Calculated properties

- hydrogenated amorphous silicon carbonitride (SiCN:H) with 39% H (modelled as Si36N22C28H54), reaction Si-C + CH3OH → Si-OCH3 + H-C of one molecule with one Si-C bond, at one 1.96 Å bond picked for a low transition state, with the attacked Si bonded to 1 N and 3 C, and the leaving C to 1 H and 3 Si at angles of 102°, 111° and 121° to the bond: PBE0-D3(BJ) on r2SCAN+rVV10 geometries (remark: barely checked against measurements; the glass is a bond-switching model; probably about 0.2 eV too low, to judge by coupled cluster on molecules) transition state energy ETS (referenced to the free gas and pristine glass) 0.68 eV, ETS − E(lowest state of the molecule beside the bond) 0.94 eV